Computed values

[GGA-PBE] FePtPdNi (space group #47): magnetic moment = 1.2 Bohr magnetons per atom
[GLLB-SC] Ga6P4SbAs (space group #6), -3.6% (001) biaxial strain: calculated band gap E_g = 0.6 eV